DFT results

According to SOGGA11-X, CsAuF6 (space group R-3) (-3% biaxial strain in the (10-10) plane, other dimensions held) has a computed E_gap of 7.02 eV.

According to DFT (LDA), SrPdRhGe2 (space group #119) has a cell volume per atom of 18.3 Å^3/atom.

According to GW (G0W0 from r2SCAN), MgCdSSe (space group #156) (+3% biaxial strain in the (0001) plane) has a computed lowest direct bandgap of 2.588 eV.

At the PET-OMAD-S+D3(BJ) (machine-learned potential) level, GaAl4P5 (space group I-4) (+1.6% biaxial strain in the (001) plane) shows a cell volume per atom of 20.2 Å^3/atom.